amorphous-phase SnO2, one Kr atom / r2SCAN on r2SCAN+rVV10 geometries (remark: not checked against measurements; a learned potential made the glass) / median lowest-site insertion energy E_ins (5 cells, free-gas reference, negative = bound) 2.74 eV
amorphous-phase GeO2, one H2O molecule / r2SCAN+rVV10 (remark: not checked against measurements; a learned potential made the glass) / median lowest-site insertion energy E_ins (5 cells, free-gas reference, negative = bound) -0.95 eV / median solution energy over 5 cells with zero-point correction (most favourable site in each, relative to the free gas, negative if bound) -0.83 eV
a-SiOₓ (x = 1.5, Si44O66 model), one triplet O2 molecule / r2SCAN+rVV10 (remark: not checked against measurements; the glass is a bond-switching model; the search can miss sites where the gas takes an electron or reacts) / median lowest-site insertion energy E_ins (5 cells, free-gas reference, negative = bound) -0.32 eV / median solution energy over 5 cells with zero-point correction (most favourable site in each, relative to the free gas, negative if bound) -0.29 eV